First-principles data

DD-r2SCAN run on β-N₄Si₃ in No. 176, germanium-for-silicon substitution neighboring a germanium-for-silicon substitution, N↑ − N↓ equivalent to 1 μB at q = -1 and 0 μB at q = -2, higher-lying local minimum at q = -2 (remark: one charge is never the lowest (negative U)) finished: mass-weighted displacement ΔQ between the charge states (-1/-2) = 2.72 amu^½ Å, largest displacement of an atom between the charge states (-1/-2) = 0.42 Å
HISS run on 4H-CSi, silicon-site vacancy neighboring a gallium-for-silicon substitution, on a hexagonal Si lattice site and a quasi-cubic Si lattice site, respectively, total spin moment 3 μB in the -2 charge state and 2 μB in the -3 charge state (remark: the spin is unsure; the pair isn't bound at some charges) finished: mass-weighted displacement ΔQ between the charge states (-2/-3) = 0.75 amu^½ Å, largest displacement of an atom between the charge states (-2/-3) = 0.06 Å
r2SCAN meta-GGA run on zincblende AsGa, arsenic-site vacancy neighboring a zinc-for-gallium substitution, μ_tot(q = +2) = 0 μB, μ_tot(q = +1) = 1 μB (remark: one charge is never the lowest (negative U)) finished: mass-weighted displacement ΔQ between the charge states (+2/+1) = 5.53 amu^½ Å, largest displacement of an atom between the charge states (+2/+1) = 0.55 Å
r2SCAN meta-GGA run on theta-Al₂O₃ in No. 12, hafnium-for-aluminum substitution, Al site surrounded by 6 O atoms averaging 1.93 Å away, m_tot(q = +1) = 0 μB, m_tot(q = 0) = 1 μB finished: mass-weighted displacement ΔQ between the charge states (+1/0) = 2.95 amu^½ Å, largest displacement of an atom between the charge states (+1/0) = 0.17 Å
r2SCAN meta-GGA run on wurtzite GaN, lithium-for-gallium substitution neighboring an aluminum-for-gallium substitution, μ_tot(q = 0) = 2 μB, μ_tot(q = -1) = 1 μB finished: mass-weighted displacement ΔQ between the charge states (0/-1) = 0.92 amu^½ Å, largest displacement of an atom between the charge states (0/-1) = 0.11 Å
HSE06 hybrid DFT run on wurtzite AlN in P63mc, Sb on N's site, net spin 1 μB at charge +1 and 0 μB at charge 0 finished: mass-weighted displacement ΔQ between the charge states (+1/0) = 1.52 amu^½ Å, largest displacement of an atom between the charge states (+1/0) = 0.19 Å
HISS run on monoclinic HfO₂, tungsten-for-hafnium substitution neighboring a silicon-for-hafnium substitution, N↑ − N↓ equivalent to 2 μB at q = -2 and 1 μB at q = -3, higher-lying local minimum at q = -2 (remark: the pair isn't bound at some charges) finished: mass-weighted displacement ΔQ between the charge states (-2/-3) = 1.57 amu^½ Å, largest displacement of an atom between the charge states (-2/-3) = 0.15 Å
HISS run on beta-Ga₂O₃ in No. 12, gallium-site vacancy neighboring a nitrogen-for-oxygen substitution, mean bond lengths 1.84 Å to the 4 O neighbours of the Ga site and 1.87 Å to the 3 Ga neighbours of the O site, net magnetization 1 μB at charge -1 and 0 μB at charge -2, metastable configuration of charge -1 (remark: one charge is never the lowest (negative U)) finished: mass-weighted displacement ΔQ between the charge states (-1/-2) = 3.74 amu^½ Å, largest displacement of an atom between the charge states (-1/-2) = 0.28 Å
DD-r2SCAN run on alpha-quartz O₂Si, zirconium-for-silicon substitution neighboring an aluminum-for-silicon substitution, N↑ − N↓ equivalent to 2 μB at q = +1 and 1 μB at q = 0, higher-lying local minimum at q = 0 (remark: it has rearranged away from the named sites; the same atoms are lower as another defect) finished: mass-weighted displacement ΔQ between the charge states (+1/0) = 14.05 amu^½ Å, largest displacement of an atom between the charge states (+1/0) = 1.27 Å